Simulation summary

Formula; Symmetry; System; Functional; Remark; Result; measured
Mg2TiAu3; P4/mmm, #123; -; DFT-PBEsol; -; formation energy per atom -0.53 eV atom⁻¹; -
Cd2SnGeAs4; I-42m; -; DFT-HSE06; -; DOS near EF (about ±0.2 eV) 0.017 states/eV per atom; -
CrRu5; P-62m, #189; -; revTPSS; -; DOS near EF (about ±0.4 eV) 0.931 states/eV per atom; -
Pt8In2P; P4/mmm, #123; -; DFT-r2SCAN; -; "a-axis length 3.971 Å; unit-cell parameter c 11.10 Å"; a = 3.95, c = 11.02 Å (tetragonal)
NbW4CN4; P3m1; O substituting for N (site 2 of 4), 1 in 16; DFT-HSE06; -; ΔE_sub -0.71 eV; -
Ba3IrO6; -; (010)-oriented film, thickness ≈ 12 Å, indices referred to the ordered cell; DFT-PBEsol; not the ground state; "a-axis length 6.280 Å; b 10.37 Å; mean nearest-neighbor separation 2.127 Å; thickness between the outermost atoms 11.16 Å"; -
ordered InAs0.5Sb0.5; Pm, #6; neutral missing In atom (V_In) (site 6 of 6), 24-atom simulation cell; r2SCAN+SOC; -; calculated highest occupied to lowest unoccupied eigenvalue gap 0.000 eV; -
Cs3IrH6(110) slab; Fm-3m, #225; 6.3-Å-thick slab; r2SCAN+D3(BJ)+SOC; -; calculated energy band gap 1.64 eV; -
wolframite-type FeVO4; P2/c, #13; neutral missing Fe atom (Va_Fe), 24-atom simulation cell; DFT-r2SCAN; not the ground state; "average displacement of first-nearest-neighbor atoms away from the defect site 0.162 Å; largest displacement of a host atom 0.295 Å"; -
η-TiNi3(0001) slab; P63/mmc, #194; 18.5-Å-thick slab; DFT-PBEsol; -; DOS near EF (about ±0.2 eV) 0.441 states/eV per atom; -
La5In3(101) slab; I4/mcm, #140; 11.0-Å-thick slab; DFT-r2SCAN; -; workfunction 3.13 eV; -
ordered Hf0.5Zr0.5N; P-6m2, #187; -; MACE-MPA-0 (machine-learned potential); -; "G_Hill 150.2 GPa; E_VRH 375.1 GPa; elastic stiffness c11 462.8 GPa; elastic stiffness c12 139.0 GPa; elastic stiffness c13 131.9 GPa; elastic stiffness c33 507.3 GPa"; -
ZrOHBr; R3m, #160; -; GW (G0W0@r2SCAN); -; calculated energy band gap 4.90 eV; -
ordered MoS0.5Se0.5Te; -; atomically thin sheet; DFT-HSE06; -; "calculated maximum bandgap in the neighbourhood of the Fermi energy 1.746 eV; calculated highest occupied to lowest unoccupied eigenvalue gap 1.746 eV"; -
Nb2WMoS8; Pm; Bi substituting for Nb (site 1 of 2), 1 in 4; r2SCAN+D3(BJ); -; "a-axis length 5.804 Å; b 3.320 Å; unit-cell parameter c 12.18 Å; mean dopant–neighbour distance over the 6 closest atoms 2.650 Å; per-atom volume change ΔV/V0 4.515 %"; -
La2NiPdZn; Cm; -; OFR2; -; atomic volume 21.0 Å³ per atom; -
Sr4CaCdPNBi2; P4mm, #99; -; DFT-HSE06; -; formation energy per atom -0.85 eV atom⁻¹; -
ordered In0.25Ga0.75As0.125P0.125Sb0.75; Imm2, #44; -; DFT-r2SCAN; doubtful: the gap is so narrow that the bands may be inverted; electron effective mass 0.02 m0; -
Cs2PdSb2; C2/c; Ag substituting for Pd, 1 in 6; DFT (LDA); doubtful: it includes the strain energy of another functional's geometry; ΔE_sub 0.94 eV; -
Nb3Pd; Pm-3n, #223; neutral missing Nb atom (V_Nb), 32-atom simulation cell; HISS; -; DOS near EF (about ±0.4 eV) 0.659 states/eV per atom; -
SrHOI; Pnma; -; DFT-r2SCAN; -; atomic volume 22.3 Å³ per atom; -
Sc2Ge2Te5(010) slab; Cm, #8; 5.8-Å-thick slab; DFT-r2SCAN; -; electron affinity (EA) 3.64 eV; -
LaIrGe; -; (001)-oriented film, slab thickness of about 10 Å, indexed in the ordered cell, La atoms nearest the surface replaced with Y; DFT-r2SCAN; -; DOS near EF (about ±0.2 eV) 0.515 states/eV per atom; -
ordered In0.125Ga0.625Al0.25N; P3m1, #156; neutral missing N atom (V_N) (site 3 of 8), vs. pure elements, 48 atoms/cell; DFT-PBEsol; -; formation enthalpy 3.78 eV; -
Ti2CSb; R-3m, #166; -; SevenNet-l3i5 (machine-learned potential); -; lowest zone-center optical phonon frequency (negative if imaginary) 95.57 cm^-1; -
RhCo3Sb12; R-3; neutral Co-on-Sb antisite (next to 2 Co), 32-atom cell, from the pure elements; DFT-r2SCAN; -; formation enthalpy 2.96 eV; -
TiNiSi-type MnCoGe(001) slab; -; 10.5-Å-thick slab; DFT-r2SCAN; -; surface formation energy 2.09 J/m²; -
Pb4CdS5(110) slab; I4, #79; 19.4-Å-thick slab; DFT-r2SCAN; -; surface formation energy 0.27 J/m²; -
B20 NiSi; P213; -; DFT-PBEsol; -; formation energy per atom -0.51 eV atom⁻¹; NiSi (Pnma): formation enthalpy -20.5 kcal/mol (298 K, listed as formation energy)
TaRuRhGe; I-4m2, #119; -; DFT-r2SCAN; -; atomic volume 14.7 Å³ per atom; -
V2GeO6; C2/m; -; DFT-PBEsol; -; lowest zone-center optical phonon frequency (negative if imaginary) 120.7 cm^-1; -
Ca5Al4; C2/m, #12; Si-for-Al substitution (Si_Al) (next to 1 Al), substituted fraction x = 1/16; DFT (LDA); -; ΔE_sub -0.79 eV; -